Task: estimate the r²SCAN+D4 result for rhombohedral antimony triselenide.
Answer: lowest ω_opt(Γ) (< 0 if imaginary) 49.92 1/cm